compound  space group  functional  result
Gd₆Zn₂₃  No. 225  r2SCAN  dNN(Zn–Zn) 2.58 Å; Gd–Zn nearest-neighbor distance 3.06 Å
ThPt₃Si  No. 107  r2SCAN  Pt–Si nearest-neighbor distance 2.33 Å; Th–Pt nearest-neighbor distance 3.00 Å
Y₄ScZn₅  No. 123  r2SCAN  Sc–Zn nearest-neighbor distance 2.90 Å; Y–Zn nearest-neighbor distance 3.07 Å
MgNi2Ga  P4/mmm  r2SCAN  Ni–Ga nearest-neighbor distance 2.46 Å; Mg–Ni nearest-neighbor distance 2.65 Å
Ho2AlSi2  Immm  r2SCAN  dNN(Si–Si) 2.38 Å; Al–Si nearest-neighbor distance 2.61 Å; Ho–Si nearest-neighbor distance 2.98 Å
LiCa₂ScSe₄  No. 10  r2SCAN  Sc–Se nearest-neighbor distance 2.71 Å; Li–Se nearest-neighbor distance 2.76 Å; Ca–Se nearest-neighbor distance 2.89 Å
Ra2La(CO3)3F  P21/m  r2SCAN  C–O nearest-neighbor distance 1.28 Å; La–F nearest-neighbor distance 2.44 Å; Ra–O nearest-neighbor distance 2.75 Å; Ra–F nearest-neighbor distance 2.80 Å
Ba₄GeAt₄  No. 12  r2SCAN+rVV10  Ba–Ge nearest-neighbor distance 3.21 Å; Ba–At nearest-neighbor distance 3.59 Å
Ca2Ni4GeP3  P-4m2  r2SCAN  Ni–P nearest-neighbor distance 2.27 Å; Ni–Ge nearest-neighbor distance 2.32 Å; Ca–P nearest-neighbor distance 3.00 Å
Y₂ScAl  No. 44  r2SCAN  Sc–Al nearest-neighbor distance 2.91 Å; Y–Al nearest-neighbor distance 3.13 Å
YFeO₄  No. 141  r2SCAN+U  Fe–O nearest-neighbor distance 1.71 Å; Y–O nearest-neighbor distance 2.33 Å
CaZnGe  No. 187  r2SCAN  Zn–Ge nearest-neighbor distance 2.44 Å; Ca–Ge nearest-neighbor distance 3.20 Å; Ca–Zn nearest-neighbor distance 3.22 Å
Rh₃IrAl₄  No. 47  r2SCAN  Rh–Al nearest-neighbor distance 2.57 Å; Ir–Al nearest-neighbor distance 2.58 Å
Ca₁₁InSb₉  No. 45  r2SCAN+rVV10  dNN(Sb–Sb) 2.85 Å; In–Sb nearest-neighbor distance 2.89 Å; Ca–Sb nearest-neighbor distance 3.04 Å
Gd₄FeO₄Se₄  No. 12  r2SCAN  Fe–O nearest-neighbor distance 1.93 Å; Gd–O nearest-neighbor distance 2.23 Å; Fe–Se nearest-neighbor distance 2.65 Å; Gd–Se nearest-neighbor distance 3.03 Å
VNi₆  No. 166  r2SCAN  dNN(Ni–Ni) 2.32 Å; V–Ni nearest-neighbor distance 2.39 Å